Compound & System & Functional & Remark & Result \\
\hline
aqueous oxidation of the Si-Si bond of SiH3-SiH3 (a cluster model of silicon) by H2O2 with HF & one-step oxidation mechanism, with 3 additional explicit waters, etchant as a preformed complex at 1 M & PBE0-D3(BJ)/SMD//B3LYP-D4 & this method missed its lab check; the change with temperature is unreliable & log10(k_Eyring/s⁻¹) per bond at 80 °C with 1 mol/L pre-associated etchant -5.8 \\
aqueous cleavage of the Si-B bond of SiH2(OH)-BH3⁻ (a cluster model of boron-doped silicon) by F⁻ & 3 more waters included explicitly, 1 mol dm⁻³ etchant, proceeds directly with no adduct & ωB97M-V/C-PCM//B3LYP-D4 & this method missed its lab check; the change with temperature is unreliable; continuum solvation is poor at so high a charge & log10 of the Eyring rate constant per bond (s⁻¹) at 80 °C and 1 M etchant -12.4 \\
aqueous-phase reaction of H3PO4, aided by H3O⁺, with the silicon nitride model compound SiF3-N(SiH3)2 to break the Si–N bond & 3 more waters included explicitly, 1 mol dm⁻³ etchant with its components already associated, proceeds associatively & PBE0-D3(BJ)/SMD//B3LYP-D4 & this method missed its lab check; the change with temperature is unreliable; ωB97M-V's Si-N barriers are far below those from measured etch rates & log10(k_Eyring/s⁻¹) per bond at 80 °C with 1 mol/L pre-associated etchant 5.8; log10(k_Eyring/s⁻¹) per bond at 160 °C with 1 mol/L pre-associated etchant 5.3 \\
the aqueous cleavage of the P-O bond of PO(OH)2-OSi(OH)3 (a cluster model of phosphosilicate glass) by water (helped by H3PO4) & 3 further explicit waters, etchant at 1 mol/L, associative path & PBE0-D3(BJ)/SMD//B3LYP-D4 & this method missed its lab check; the change with temperature is unreliable & log10 of the Eyring rate constant per bond (s⁻¹) at 80 °C and 1 M etchant -3.2; log10 of the Eyring rate constant per bond (s⁻¹) at 160 °C and 1 M etchant -1.9 \\
aqueous oxidation of the Ge-H bond of GeH(GeH3)2-H (a cluster model of germanium) by H2O2 with HF & one-step oxidation mechanism, with 3 additional explicit waters, etchant as a preformed complex at 1 M & PBE0-D3(BJ)/SMD//B3LYP-D4 & this method missed its lab check; the change with temperature is unreliable; B3LYP-D4 and ωB97M-V disagree, so the saddle may be misplaced; ωB97M-V's barriers for Ge and SiGe are far above those from measured etch rates & log10(k_Eyring/s⁻¹) per bond at 80 °C with 1 mol/L pre-associated etchant -5.5 \\
HF-mediated hydrolysis of the Si–Cl bond on halogen-etched silicon in aqueous media (cluster model: Si(SiH3)3–Cl) & extra explicit waters: 3, etchant: 1 M, mechanism: associative & r2SCAN-D4/SMD//B3LYP-D4 & this method missed its lab check; the change with temperature is unreliable; the vibrations don't confirm a saddle & log10 of the Eyring rate constant per bond (s⁻¹) at 80 °C and 1 M etchant 5.6 \\
hydrolytic cleavage of the Si-C bond in aqueous SiF3-CH3 (a cluster representing a low-k OSG dielectric) & no further explicit waters, etchant at 1 mol/L, direct path with no adduct & DLPNO-CCSD(T)/CBS//B3LYP-D4 plus ωB97M-V/SMD solvation & this method missed its lab check; the change with temperature is unreliable & log10 of the per-bond transition state theory rate in s⁻¹ at 80 °C in pure H2O -18.6; log10 of the per-bond transition state theory rate in s⁻¹ at 160 °C in pure H2O -13.6 \\
aqueous cleavage of the In-O bond of In(OH)2(H2O)-OZn(OH)(H2O)2 (a cluster model of an oxide of In, Ga, Zn or Sn, such as IGZO or ITO) by HF & extra explicit waters: 3, etchant: 1 M, path: new group binds to the metal first & LC-ωPBE-D3(BJ)/SMD//B3LYP-D4 & this method missed its lab check; the change with temperature is unreliable; the metal has fewer neighbors than in many solids, so may react far more easily than its film; the metal may hold too few waters; ωB97M-V's barriers on metals are below measured ones; forms with a further bridge, which can be much lower, were left out & log10 of the Eyring rate constant per bond (s⁻¹) at 80 °C and 1 M etchant 7.3 \\